{"compound": "(2×1)-O phase on W(110), with half a monolayer of O in threefold hollow sites", "system": "recoil ejection of O from the surface, recoil of the topmost O atom (3 O-W bonds to the surface) at 25° to the outward normal, random open azimuth, 1.13 nm² supercell at 0 K", "method": "r2SCAN molecular dynamics", "remark": "this method missed its lab check on differences between elements' cohesive energies", "min. recoil energy required for ejection [eV]": 7.93, "ratio of threshold recoil energy to frozen-atom removal energy": 1.07}